Crystal, System, Functional, Minimum N-Ru distance between adsorbate N and surface Ru [Å], Largest-magnitude change in C-N bond length on adsorption (signed) [Å], Largest-magnitude change in C-H bond length on adsorption (signed) [Å], Largest-magnitude change in N-H bond length on adsorption (signed) [Å]
"MeNH2 adsorbed on Ru(0001), with a full layer of H in fcc hollows", "molecular adsorption, coverage 0.99 nm⁻²", r2SCAN+rVV10, 2.39, 0.006, -0.005, 0.004